Formula & Case & Method & Remark & Reaction energy from the separated reactants to the adsorbed products [eV] \\
\hline
amorphous MoO3 with 4.1 OH per nm² (a model of molybdenum's native oxide), carrying the product of O-H* + Mo(NtBu)2(NMe2)2 → O-Mo(NtBu)2(NMe2)* + HNMe2 & reaction Mo(NtBu)2(NMe2)* + H2 → MoH(NtBu)(NHtBu)(NMe2)*, 1.46 nm² cell & optB88-vdW//r²SCAN+rVV10 & not checked against measurements; one patch of a glass that a learned potential made & -0.35 \\